First-principles data

compound; space group; system; functional; result
anti-Ruddlesden-Popper Ca4Sb2O; I4/mmm, #139; start: r²SCAN; G0W0's levels and their symmetry (from r²SCAN, with HSE06's spin-orbit coupling); "margin of the class by G0W0 2.28 eV; inversion energy by G0W0 (negative if inverted) 2.28 eV"
Ag2Ga2Se3S; C2; start: HSE06; GW (G₀W₀@HSE06); calculated band gap 1.99 eV